First-principles data

crystal, space group, system, functional, remark, result
InF₃(01-12) surface, -, "top In atom (originally bonded to 6 F) carrying 1 CF3COO (the surface has 1 F fewer), 1.17 nm² cell", r²SCAN+rVV10, -, Bader charge of the In atom 2.22 e; total ligand charge by Bader partitioning -0.68 e; outward displacement Δz of the indium atom 0.04 Å; d_min(In–surface) 2.06 Å; remaining back-bond count of the In atom to the surface 5
ordered Mg₀.₇₅Cd₀.₂₅Te, P-43m, "In on the Mg site (In_Mg), an ordered alloy", r²SCAN+rVV10, this charge state isn't settled, "Q_Bader(In), q = +1 0.88 e; Q_Bader(In), q = -1 0.34 e"